r2SCAN+rVV10 run on NaCeSeS [R3m, rhombohedral] finished: effective density of states in the valence band at room temperature = 2.6e+21 cm⁻³, valence-band separation E_v1 − E_v2 within the VBM spin channel = 1.83 eV, absolute VBM↑–VBM↓ separation = 1.79 eV
r2SCAN+rVV10 run on Rb2HoYSe4 (rubidium holmium yttrium selenide) [P2/m, monoclinic] finished: valence-band separation E_v1 − E_v2 = 0.00 eV
r²SCAN run on Sr10Ge6F [I-42m, tetragonal] finished: bulk modulus under hydrostatic loading = 34.5 GPa
r²SCAN run on Au2SnSb (gold tin antimonide) [P4/mmm, tetragonal] finished: Au 5d orbital occupancy per atom = 9.6, band center ε_5d − E_F of occupied Au states = -4.88 eV, Sn 5s orbital occupancy per atom = 1.8, band center ε_5s − E_F of occupied Sn states = -7.04 eV, Sn 5p orbital occupancy per atom = 2.5, band center ε_5p − E_F of occupied Sn states = -3.46 eV